r2SCAN+rVV10 gives Mn ad-cluster of 2 atoms on Al(111) (remark: this method missed its lab check; reactions weren't searched for, so a lower one may exist) an energy of the configuration with broken surface bonds relative to the lowest-energy intact one of -0.88 eV.